## cubic CaGeO3 perovskite (space group Pm-3m)
AM05 results
remark: doubtful
⟨ε∞⟩: 4.435
n∞ (orientational average): 2.106

## K2InBiCl6 (space group R3, rhombohedral), shear strain of +2.25% between the [11-20] and [0001] directions
GLLB-SC results
computed bandgap: 3.85 eV

## Li2PbF6 (lithium hexafluoroplumbate) (space group P-31m, trigonal)
DFT (r2SCAN) results
electron band mass: 0.88 m₀

## In2GaP3 (space group P3m1, trigonal)
DFT (LDA) results
atomic volume: 23.1 A^3/atom